Crystal, Space group, Theory, V/N [Å³/atom]
Cs2ZnO2, I4/mmm, r2SCAN meta-GGA, 27